{"formula": "amorphous InGaZnO4 of low density (5.53 g/cm³)", "case": "O atom (bonded to 1 In, 1 Ga and 2 Zn; to 1 In, 1 Ga and 1 Zn without the defect; 3.41 Å from the defect) at interstitial H (charge +1; as a hydroxyl; nearest metals Ga at 2.3 Å, Zn at 2.6 Å, Zn at 2.9 Å, Zn at 3.6 Å and Zn at 3.6 Å)", "xc": "LAK on r2SCAN geometries", "remark": "such values missed their lab check; a learned potential made the glass; includes a lasting rearrangement of the glass", "¹⁷O quadrupolar coupling constant C_Q [MHz]": -2.74}